Relaxed structures from a DFT study of these cases:
- interstitial Cl in NiSi2 (Fm-3m)
- off-center Cl on Ni's site in NiSi2 (Fm-3m)
- off-center Cl on Si's site in NiSi2 (Fm-3m)
- Cl at a vacancy of Si near Si on Ni's site in NiSi2 (Fm-3m)

They can include metastable forms and reference structures, such as a clean host or a free molecule. Learned potentials proposed many of the starting structures, and made any amorphous part.

A periodic cell (ClNi63Si128), relaxed in r2SCAN:
192
Lattice="0 10.7726 10.7726 10.7726 0 10.7726 10.7726 10.7726 0" pbc="T T T"
Si 0.057 0.057 0.057
Si 4.081 4.081 1.348
Si 6.732 6.732 1.347
Si 9.35 9.35 1.386
Cl 1.776 1.776 1.776
Ni 8.077 5.388 2.694
Ni 5.388 8.077 2.694
Ni 10.759 8.053 2.708
Ni 8.053 10.759 2.708
Si 4.034 4.034 4.034
Si 6.74 4.045 4.045
Si 4.045 6.74 4.045
Si 6.729 6.729 4.039
Si 9.419 6.725 4.045
Si 6.725 9.419 4.045
Si 4.081 1.348 4.081
Si 1.348 4.081 4.081
Si 9.421 9.421 4.058
Si 12.105 9.428 4.055
Si 9.428 12.105 4.055
Si 12.097 12.097 4.211
Ni 8.077 2.694 5.388
Ni 5.38 5.38 5.38
Ni 10.768 5.388 5.388
Ni 2.694 8.077 5.388
Ni 8.069 8.069 5.389
Ni 13.46 8.07 5.388
Ni 10.744 10.744 5.445
Ni 5.388 10.768 5.388
Ni 8.07 13.46 5.388
Ni 13.478 13.478 5.415
Si 6.732 1.347 6.732
Si 4.045 4.045 6.74
Si 6.729 4.039 6.729
Si 9.419 4.045 6.725
Si 1.347 6.732 6.732
Si 4.039 6.729 6.729
Si 6.725 6.725 6.725
Si 9.422 6.731 6.731
Si 12.114 6.731 6.731
Si 4.045 9.419 6.725
Si 6.731 9.422 6.731
Si 9.408 9.408 6.746
Si 12.122 9.412 6.744
Si 14.81 9.419 6.73
Si 6.731 12.114 6.731
Si 9.412 12.122 6.744
Si 14.825 12.116 6.736
Si 9.419 14.81 6.73
Si 12.116 14.825 6.736
Si 12.117 12.117 6.764
Ni 5.388 2.694 8.077
Ni 10.759 2.708 8.053
Ni 2.694 5.388 8.077
Ni 8.069 5.389 8.069
Ni 13.46 5.388 8.07
Ni 5.389 8.069 8.069
Ni 10.768 8.077 8.077
Ni 2.708 10.759 8.053
Ni 8.077 10.768 8.077
Ni 13.474 10.77 8.08
Ni 5.388 13.46 8.07
Ni 10.77 13.474 8.08
Si 9.35 1.386 9.35
Si 1.386 9.35 9.35
Si 6.725 4.045 9.419
Si 9.421 4.058 9.421
Si 12.105 4.055 9.428
Si 4.045 6.725 9.419
Si 6.731 6.731 9.422
Si 9.408 6.746 9.408
Si 12.122 6.744 9.412
Si 14.81 6.73 9.419
Si 4.058 9.421 9.421
Si 6.746 9.408 9.408
Si 9.426 9.426 9.426
Si 12.119 9.423 9.423
Si 14.821 9.425 9.425
Si 17.488 9.415 9.415
Si 4.055 12.105 9.428
Si 6.744 12.122 9.412
Si 9.423 12.119 9.423
Si 12.122 12.122 9.431
Si 14.818 12.121 9.427
Si 17.498 12.115 9.414
Si 6.73 14.81 9.419
Si 9.425 14.821 9.425
Si 12.121 14.818 9.427
Si 14.816 14.816 9.423
Si 9.415 17.488 9.415
Si 12.115 17.498 9.414
Ni 10.744 5.445 10.744
Ni 5.445 10.744 10.744
Ni 8.053 2.708 10.759
Ni 5.388 5.388 10.768
Ni 2.708 8.053 10.759
Ni 8.077 8.077 10.768
Ni 13.474 8.08 10.77
Ni 10.773 10.773 10.773
Ni 16.166 10.776 10.776
Ni 8.08 13.474 10.77
Ni 13.471 13.471 10.772
Ni 10.776 16.166 10.776
Si 9.428 4.055 12.105
Si 12.097 4.211 12.097
Si 6.731 6.731 12.114
Si 9.412 6.744 12.122
Si 14.825 6.736 12.116
Si 12.117 6.764 12.117
Si 4.055 9.428 12.105
Si 6.744 9.412 12.122
Si 9.423 9.423 12.119
Si 12.122 9.431 12.122
Si 14.818 9.427 12.121
Si 17.498 9.414 12.115
Si 4.211 12.097 12.097
Si 6.764 12.117 12.117
Si 9.431 12.122 12.122
Si 12.123 12.123 12.123
Si 14.816 12.12 12.12
Si 17.509 12.121 12.121
Si 6.736 14.825 12.116
Si 9.427 14.818 12.121
Si 12.12 14.816 12.12
Si 14.817 14.817 12.119
Si 17.499 14.815 12.114
Si 9.414 17.498 12.115
Si 12.121 17.509 12.121
Si 14.815 17.499 12.114
Si 20.157 12.199 12.199
Si 12.199 20.157 12.199
Ni 8.07 5.388 13.46
Ni 13.478 5.415 13.478
Ni 5.388 8.07 13.46
Ni 10.77 8.08 13.474
Ni 8.08 10.77 13.474
Ni 13.471 10.772 13.471
Ni 5.415 13.478 13.478
Ni 10.772 13.471 13.471
Ni 16.16 13.466 13.466
Ni 13.466 16.16 13.466
Ni 21.472 13.578 13.578
Ni 13.578 21.472 13.578
Si 9.419 6.73 14.81
Si 12.116 6.736 14.825
Si 6.73 9.419 14.81
Si 9.425 9.425 14.821
Si 12.121 9.427 14.818
Si 14.816 9.423 14.816
Si 6.736 12.116 14.825
Si 9.427 12.121 14.818
Si 12.12 12.12 14.816
Si 14.817 12.119 14.817
Si 17.499 12.114 14.815
Si 9.423 14.816 14.816
Si 12.119 14.817 14.817
Si 14.81 14.81 14.81
Si 17.504 14.811 14.811
Si 12.114 17.499 14.815
Si 14.811 17.504 14.811
Si 17.498 17.498 14.804
Si 20.163 14.856 14.856
Si 14.856 20.163 14.856
Ni 18.839 18.839 16.143
Ni 10.776 10.776 16.166
Ni 13.466 13.466 16.16
Ni 16.156 16.156 16.156
Ni 21.534 16.181 16.181
Ni 16.181 21.534 16.181
Si 9.415 9.415 17.488
Si 12.115 9.414 17.498
Si 9.414 12.115 17.498
Si 12.121 12.121 17.509
Si 14.815 12.114 17.499
Si 12.114 14.815 17.499
Si 14.811 14.811 17.504
Si 17.498 14.804 17.498
Si 14.804 17.498 17.498
Si 17.5 17.5 17.5
Si 20.176 17.502 17.502
Si 17.502 20.176 17.502
Ni 18.839 16.143 18.839
Ni 16.143 18.839 18.839
Ni 21.524 18.821 18.821
Ni 18.821 21.524 18.821
Si 12.199 12.199 20.157
Si 14.856 14.856 20.163
Si 17.502 17.502 20.176
Si 20.18 20.18 20.18
Ni 13.578 13.578 21.472
Ni 16.181 16.181 21.534
Ni 18.821 18.821 21.524
